First-principles data

Formula & Symmetry & Case & Method & Remark & Result \\
\hline
tetragonal Rh4Si2Zn & P4/mmm & - & DFT-r2SCAN & - & net moment 0.0 μB per atom \\
ZrFe3Ge2 & P21/m & (10-2) surface & DFT-r2SCAN & - & work function 4.1 eV \\
monoclinic CaGe4O9 & C2 & - & r²SCAN+rVV10 & - & net moment 0.0 μB per atom \\
(10-10) hexagonal Al6Ca2Zn3 surface & P-62m & - & DFT-r2SCAN & - & surface energy 1.1 J/m² \\
Mg4Te3Se & P-4m2 & - & an independent-particle absorption spectrum (r²SCAN+rVV10, shifted to HSE06's gap) & - & calculated height of the onset of absorption above the band gap 0.09 eV; birefringence at 589 nm 0.015; refractive index at 589 nm 2.36 \\
trigonal Mg3S2Se & P-3m1 & temperature: 900, bands: hse06, carriers: holes, doping: 19 & AMSET without the carriers' screening of phonons (r²SCAN's bands fitted to HSE06's, with spin-orbit coupling) & - & Seebeck coefficient with 10¹⁹ holes per cm³ at 900 K by AMSET 434 μV/K; peak power factor with holes at 900 K by AMSET 3.9 μW/(cm K²); peak power factor with holes at 900 K by AMSET along the best axis 5.6 μW/(cm K²); ratio of the best axis's peak power factor with holes at 900 K by AMSET to the worst axis's at that doping 8.6; peak figure of merit with holes at 900 K for an assumed lattice 0.23 \\
clinopyroxene CaGe2O6Zn & C2/c & - & DFT-r2SCAN & - & lattice thermal conductivity along a at 300 K by the Boltzmann equation in r2SCAN 3.82 W/(m K); lattice thermal conductivity along b at 300 K by the Boltzmann equation in r2SCAN 3.14 W/(m K); lattice thermal conductivity along c at 300 K by the Boltzmann equation in r2SCAN 5.21 W/(m K); free path beyond which half of the heat is carried at 300 K by the Boltzmann equation in r2SCAN 23.1 nm; mean lattice thermal conductivity with one isotope of each element at 300 K by the Boltzmann equation in r2SCAN 4.19 W/(m K); share of the heat-carrying phonons' scattering that is by four-phonon collisions at 300 K by the Boltzmann equation in r2SCAN 7.5 % \\
trigonal HfN3Sc2 & P-3m1 & - & Ziman's formula (on r²SCAN's electron-phonon coupling, with PBEsol's spin-orbit correction) & - & rise of the phonon-limited resistivity with temperature at 300 K 0.493 % per K \\
orthorhombic GaSn3Sr4 & Pmm2 & - & r²SCAN+rVV10 & - & plasma frequency along a 1.86 eV; plasma frequency along b 3.07 eV; plasma frequency along c 0.59 eV; highest plasma frequency of any direction 3.07 eV \\
hexagonal AlFe3Nb2 & P63/mmc & - & DFT-r2SCAN & - & density 7.60 g/cm³; energy above competing phases -30 meV/atom; cohesive energy 5.27 eV/atom; states at Fermi level 0.84 per eV per atom \\
Sr3Al2O6 & R-3 & - & PBE0 & without LO-TO splitting & top optical phonon 908 cm⁻¹ \\
MgSb2O4 & P42/mbc & - & DFT-r2SCAN & - & lattice thermal conductivity along a at 300 K by the Boltzmann equation in r2SCAN 3.63 W/(m K); lattice thermal conductivity along b at 300 K by the Boltzmann equation in r2SCAN 3.63 W/(m K); lattice thermal conductivity along c at 300 K by the Boltzmann equation in r2SCAN 6.28 W/(m K); free path beyond which half of the heat is carried at 300 K by the Boltzmann equation in r2SCAN 28.1 nm; mean lattice thermal conductivity with one isotope of each element at 300 K by the Boltzmann equation in r2SCAN 4.58 W/(m K); share of the heat-carrying phonons' scattering that is by four-phonon collisions at 300 K by the Boltzmann equation in r2SCAN 16.0 % \\